Computed values

With r²SCAN, we obtain for CaCu3O4 in Cmmm a volume of 12.0 Å³ per atom.
Calculations on BaTaSbO6 in P-31c with r²SCAN yield a formation energy of -2.64 eV per atom.
Calculations on Rb4NaNp3Se8 in R-3m with r²SCAN+rVV10 yield a formation energy of -1.64 eV per atom.
Calculations on Ba2LaAlS5 in Cmc21 with HSE yield a calculated least direct gap of 3.15 eV and a calculated band gap with spin-orbit coupling of 2.96 eV.
Calculations on La2MgAg3Al4 in P-4m2 with r²SCAN yield a field gradient Vzz (La) of 7.41 ×10²¹ V/m², a field gradient's asymmetry (La) of 0.13, a quadrupole coupling size (La) of 36.9 MHz, a highest NQR line (La) of 7.90 MHz, a field gradient Vzz (Mg) of -1.01 ×10²¹ V/m² and a field gradient's asymmetry (Mg) of 0.00.
Calculations on U3ZrSb5 in P63/mcm with r²SCAN+rVV10 yield a nearest neighbours (Zr–Sb) of 2.95 Å, a nearest neighbours (Sb–Sb) of 3.11 Å and a nearest neighbours (U–Sb) of 3.20 Å.
Calculations on CaYPt2 in Pmn21 with r²SCAN yield an electrons per atom (filled shells, Y 4d) of 2.0, a band centre from the Fermi level (filled shells, Y 4d) of -2.92 eV, an electrons per atom (filled shells, Pt 5d) of 9.2 and a band centre from the Fermi level (filled shells, Pt 5d) of -3.11 eV.
Calculations on Ni3In in P63/mmc with r²SCAN yield a net magnetic moment of 0.00 μB per atom.
With r²SCAN, we obtain for Ca2IrPt3Al4 in P-4m2 an elastic constant (C11) of 170 GPa, an elastic constant (C12) of 88.4 GPa, an elastic constant (C13) of 101 GPa, an elastic constant (C33) of 166 GPa, an elastic constant (C44) of 39.7 GPa and an elastic constant (C66) of 54.1 GPa.
Calculations on Rb6MnCl8 in Fm-3m with r²SCAN+U+rVV10 yield a field gradient Vzz (Rb) of 4.17 ×10²¹ V/m², a field gradient's asymmetry (Rb) of 0.62, a quadrupole coupling size (Rb) of 13.4 MHz, a highest NQR line (Rb) of 7.14 MHz and a field gradient Vzz (Mn) of 0.00 ×10²¹ V/m².
With r²SCAN, we obtain for Ir5Pt4 in I4/mmm a shear modulus of 139 GPa, a Young's modulus of 364 GPa, a Poisson ratio of 0.31, a density of 21.9 g/cm³, a hydrostatic bulk modulus of 323 GPa and a universal anisotropy index of 0.07.
With r²SCAN, we obtain for TiV2AuN in P4/mmm a net magnetic moment of 0.00 μB per atom.
With r²SCAN+U, we obtain for Li6MnFe3(PO4)6 in P1 a magnetisation of 0.026 T.
Calculations on La3Ag4Ga2 in C2/m with r²SCAN yield a width of hyperbolic range of 0.00 eV and a mean interband ε2 from 800 to 2500 nm of 39.
With r²SCAN, we obtain for Pt2InAl in Pmmm an interband ε2 (3 eV) of 10 and an interband ε2 (5 eV) of 7.1.
Calculations on HfVGa in Imma with r²SCAN yield a field gradient Vzz (Hf) of -10.2 ×10²¹ V/m², a field gradient's asymmetry (Hf) of 0.25, a quadrupole coupling size (Hf) of 827 MHz, a highest NQR line (Hf) of 176 MHz, a field gradient Vzz (V) of -2.33 ×10²¹ V/m² and a field gradient's asymmetry (V) of 0.32.
Calculations on Gd2GeMoO8 in I-4 with r²SCAN yield a net magnetic moment of 0.00 μB per atom.
With r²SCAN+U, we obtain for KInUCl6 in P-31c a nearest neighbours (U–Cl) of 2.64 Å, a nearest neighbours (In–Cl) of 3.17 Å and a nearest neighbours (K–Cl) of 3.19 Å.
Calculations on TiCo2Zn in Fm-3m with r²SCAN yield a formation energy of -0.29 eV per atom.
Calculations on Ba2GaHP4O14 in P-1 with r²SCAN yield a mean Bader charge (Ba) of 1.71 e, a mean Bader charge (Ga) of 2.12 e, a mean Bader charge (H) of 0.68 e, a mean Bader charge (P) of 3.88 e and a mean Bader charge (O) of -1.55 e.
Calculations on BaZnVF7 in P21/c with r²SCAN+U yield an energy above hull of 0.0 meV/atom and a density of 4.87 g/cm³.
Calculations on Sc2CoRhGa4 in Amm2 with r²SCAN yield a mean Bader basin volume (Sc) of 11.3 Å³, a mean Bader basin volume (Co) of 16.1 Å³, a mean Bader basin volume (Rh) of 21.0 Å³ and a mean Bader basin volume (Ga) of 17.0 Å³.
With r²SCAN, we obtain for Mn2Pt5Zn in Pbam a magnetisation of 0.88 T and a spin polarisation at Fermi level of 19 %.
With r²SCAN+rVV10, we obtain for Cs2TlI5 in I4mm an energy above hull of 54 meV/atom, a cohesive energy of 2.45 eV/atom, a density of 4.56 g/cm³ and a formation energy with spin-orbit coupling of -1.045 eV/atom.